Computed values

Q: What does r²SCAN ΔSCF give for the amorphous phase of In-Ga-Zn-O with 2:1:3 cation stoichiometry (pristine, quenched model 5) (remark: such values missed their lab check; a learned potential made the glass)?
A: The change in the mean binding-energy difference O 1s less In 3d (relative to crystalline In2O3) is 0.13 eV, the change in the mean binding-energy difference O 1s less Ga 2p (relative to crystalline β-Ga2O3) is -0.22 eV and the change in the mean binding-energy difference O 1s less Zn 2p (relative to crystalline ZnO) is -0.36 eV.

Task: estimate the HSE06 ΔSCF on r²SCAN geometries result for the amorphous oxide of In and Ga in the atomic ratio 1:1 (without defects) (remark: such values missed their lab check; a learned potential made the glass).
Answer: change in the mean binding-energy difference O 1s less In 3d (relative to crystalline In2O3, highest of 8 quenched samples) 0.19 eV and scatter (1σ) of the change in the mean binding-energy difference O 1s less In 3d (over 8 quenched samples) 0.06 eV